Simulation summary

| compound | system | functional | remark | log10 of the molecular desorption rate constant in s⁻¹ at 450 °C |
|---|---|---|---|---|
| TiN(111), with a full layer of O in the places of the next N, and H on one O in three, carrying the product of O-H* + Ru(tmm)(CO)3 → O-Ru(CO)3(tmm·H)* | H2 adsorbed, 0.93 nm² cell | transition-state theory on rev-vdW-DF2//r²SCAN+rVV10 | not checked against measurements; the precursor's own reaction is doubtful; the reference surface relaxed to a lower form | 13.2 |